crystal  space group  case  functional  remark  result
Cu₃F₄H₂O₂  P2₁/c  Cl-for-O substitution, 1-in-8 replacement  r2SCAN+rVV10  not the ground state; doubtful: it includes the strain energy of another functional's geometry  substitution energy E_sub 2.0 eV
RbCaCO3F  P-6m2  -  r2SCAN+D3(BJ)-ATM  -  calculated energy gap 5.0 eV
InPd₂Sr (101̄0) surface  P6₃/mmc  film thickness 7.9 Å  GGA-PBEsol  -  E_vac − EF 3.4 eV
CaO₃Sr₂  P3̄m1  -  HSE06  -  lattice constant a 3.559 angstrom; lattice constant c 8.739 angstrom; mass per unit volume 4.561 g/cc; average nearest-neighbor distance ⟨dNN⟩ 2.505 angstrom; smallest interatomic separation 2.460 angstrom